Ti3W5 (Im-3m) by optB86b-vdW -> volume 15.7 Å³ per atom
LuIr3B2 (P6/mmm) by optB88-vdW -> volume 13.5 Å³ per atom
Mo1 Ta7 (Cmmm) by HSE06 -> volume 17.7 Å³ per atom
La2 Mg2 Pd1 (I4/mmm), biaxially strained by +1.5% in the (001) plane by r2SCAN+SOC -> volume 27.8 Å³ per atom
Co1 Cu3 Ni1 Ta1 (R3m) by r²SCAN -> volume 12.1 Å³ per atom
Ba6 Ge3 Pb1 Sn2 (C2) by GGA-PBEsol -> volume 35.3 Å³ per atom
Au1 Hf1 Pt1 Zn1 (F-43m) by MACE-MPA-0 (machine-learned potential) -> volume 17.2 Å³ per atom
Au1 Cs1 F6 (R-3m), biaxially strained by -0.5% in the (0001) plane by GGA-PBEsol -> volume 18.6 Å³ per atom